First-principles data

At the derived from G₀W₀@HSE06 level, antifluorite rubidium telluride (start: HSE06) shows a widening of HSE06's gap by G0W0 of 1.21 eV.
At the derived from G₀W₀@HSE06 level, K2VAsO5 (Pm) (start: HSE06) shows a widening of HSE06's gap by G0W0 of 1.65 eV.
According to derived from G₀W₀@HSE06, B1 barium oxide has a widening of HSE06's gap by G0W0 of 0.98 eV.
At the derived from G₀W₀@HSE06 level, lanthanum chloromolybdate (Pc) (start: HSE06) shows a widening of HSE06's gap by G0W0 of 1.53 eV.
According to derived from spin-polarised G₀W₀@HSE06, Cr(OH)2 (C2/m) (start: HSE06) has a widening of HSE06's gap by G0W0 of 1.23 eV.
According to derived from G₀W₀@HSE06, LaMoO4Br (P-1) (start: HSE06) has a widening of HSE06's gap by G0W0 of 1.61 eV.
At the derived from G₀W₀@HSE06 level, Ba7O2(O2)5 (I4/mmm) shows a widening of HSE06's gap by G0W0 of 1.15 eV.
At the derived from G₀W₀@HSE06 level, Ba2ZnH6 (C2) (start: HSE06) shows a widening of HSE06's gap by G0W0 of 1.23 eV.
According to derived from G₀W₀@HSE06, rubidium hydrosulfide (P4/nmm) (start: HSE06) has a widening of HSE06's gap by G0W0 of 1.77 eV.
According to derived from G₀W₀@HSE06, cubic CsHgCl3 (start: HSE06) has a widening of HSE06's gap by G0W0 of 0.89 eV.
According to derived from G₀W₀@HSE06, tetragonal barium peroxide (I4/mmm) has a widening of HSE06's gap by G0W0 of 1.40 eV.
At the derived from G₀W₀@HSE06 level, NaBaSeF (P4/nmm) (start: HSE06) shows a widening of HSE06's gap by G0W0 of 1.26 eV.
According to derived from G₀W₀@HSE06, RbCaAs (P4/nmm) (start: HSE06) has a widening of HSE06's gap by G0W0 of 0.61 eV.
According to derived from G₀W₀@HSE06, rubidium tribromide (Pnma) (start: HSE06) has a widening of HSE06's gap by G0W0 of 1.54 eV.